Simulation summary

| formula | space group | system | theory | result |
|---|---|---|---|---|
| ZrSiC2 | #186 | (0001)-plane biaxial strain: -1.2% | DFT (PBE) | me* 0.46 m_0 |
| WMoS2Te2 | P-6m2 | at 2 GPa | r2SCAN+rVV10 | lowest zone-center optical phonon frequency (negative if imaginary) 30.56 cm-1 |